Simulation summary

formula  system  theory  remark  log10(ν / s⁻¹) of the reaction out of the adsorbed state at 250 °C  log10 of the surface reaction rate constant relative to the adsorbed state, k in s⁻¹, T = 250 °C
pristine TiN(100)  reaction RuCp2 → C10H9Ru* + H* (by C-H scission, with the H going to the surface's N; RuCp2 = bis(cyclopentadienyl)ruthenium) at a full inhibitor layer of butylphosphonic acid (bound by BuPO3H2 → PC4H10O3* + ½ H2; 5.6 per nm²), 1.78 nm² supercell, gas pressure 10 Pa  transition-state theory on r2SCAN+rVV10  not checked against measurements; a surface atom is drawn up, over an unknown barrier; from a constrained structure, not a true saddle; its electronic state is in doubt; with estimated vibrations  12.8  -127.5
bare Cu(111) surface  reaction Hf(NMe2)4 → C8H23HfN4* + H* (by C-H scission; Hf(NMe2)4 = tetrakis(dimethylamido)hafnium) at a full inhibitor layer of benzenethiol (bound by PhSH → C6H5S* + ½ H2; 5.4 per nm²), less one molecule per cell,, 1.48 nm² supercell, gas pressure 10 Pa  transition-state theory on r2SCAN+rVV10  not checked against measurements; a higher saddle may lie on the way; a surface atom is drawn up, over an unknown barrier; an unconfirmed saddle; the inhibitors move aside, over an unknown barrier; with estimated vibrations  9.9  -17.1
amorphous HfO2 surface with an OH density of 6.7 nm⁻²  reaction O-H* + HfCp(NMe2)3 → O-Hf(C5H5)(NMe2)2* + HNMe2 (HfCp(NMe2)3 = (cyclopentadienyl)tris(dimethylamido)hafnium) at a full inhibitor layer of isopropanol (bound by iPrOH + OH* → C3H7O* + H2O; 5.0 per nm²), 1.19 nm² supercell, gas pressure 10 Pa  transition-state theory on r2SCAN+rVV10  not checked against measurements; a surface atom is drawn up, over an unknown barrier; from a constrained structure, not a true saddle; one patch of a glass that a learned potential made; with estimated vibrations  8.1  -53.7
amorphous SiO2 surface with an OH density of 4.1 nm⁻²  reaction Mo(cht)(CO)3 → Mo(cht)(CO)2* + CO (Mo(cht)(CO)3 = tricarbonyl(cycloheptatriene)molybdenum) at a full inhibitor layer of acetic acid (bound by AcOH + OH* → C2H3O2* + H2O; 3.4 per nm²), 1.45 nm² supercell, gas pressure 10 Pa  transition-state theory on r2SCAN+rVV10  not checked against measurements; a spectator ligand has slipped on or left its metal; a structure isn't fully relaxed; from a constrained structure, not a true saddle; one patch of a glass that a learned potential made; the slab has a lower form; with estimated vibrations  12.8  -9.4
bare Ru(0001) surface  reaction SiH3(NiPr2) → SiH3* + NiPr2* (SiH3(NiPr2) = (diisopropylamino)silane) at a full inhibitor layer of butanethiol (bound by BuSH → C4H9S* + ½ H2; 5.7 per nm²), less one molecule per cell,, 1.57 nm² supercell, gas pressure 10 Pa  transition-state theory on r2SCAN+rVV10  not checked against measurements; from a constrained structure, not a true saddle; the inhibitors move aside, over an unknown barrier; with estimated vibrations  12.7  -9.1
bare W(110) surface  reaction Mo(CO)6 → Mo(CO)5* + CO* at a full inhibitor layer of octylphosphonic acid (bound by OctPO3H2 → PC8H18O3* + ½ H2; 5.4 per nm²), 1.48 nm² supercell, gas pressure 10 Pa  transition-state theory on r2SCAN+rVV10  not checked against measurements; from a constrained structure, not a true saddle; the inhibitors move aside, over an unknown barrier; with estimated vibrations  10.0  -74.6
amorphous Al2O3 surface with an OH density of 7.2 nm⁻²  reaction AlMe3 → AlMe2* + Me* (AlMe3 = trimethylaluminium) at a full inhibitor layer of aniline (bound by aniline + OH* → C6H6N* + H2O; 4.5 per nm²), 1.11 nm² supercell, gas pressure 10 Pa  transition-state theory on r2SCAN+rVV10  not checked against measurements; from a constrained structure, not a true saddle; one patch of a glass that a learned potential made; the slab has a lower form; with estimated vibrations  14.0  -5.5
bare Mo(110)  reaction Mo(CO)6 → Mo(CO)5* + CO* at a full inhibitor layer of butanoic acid (bound by nPrCOOH → C4H7O* + O* + ½ H2; 3.9 per nm²), 1.54 nm² cell, gas at 10 Pa  transition-state theory on r2SCAN+rVV10  not checked against measurements; an unconfirmed saddle; the inhibitors move aside, over an unknown barrier; with estimated vibrations  9.0  -8.2